Simulation summary

W replacing Zn near the interface of an amorphous HfO₂ layer on amorphous InGaZn₄O₇, d_int = 0.3 Å (in a-HfO₂, from interface #1) | r2SCAN (remark: one site in one model; shallow levels aren't counted; includes a wider rearrangement of the stack) | stable charge across the gap of amorphous InGaZn4O7: 4 e